CoHC5O4 (C2/m); DFT-r2SCAN (remark: has imaginary modes); wavenumber of the most imaginary phonon mode -117 1/cm; max. phonon frequency 3219 1/cm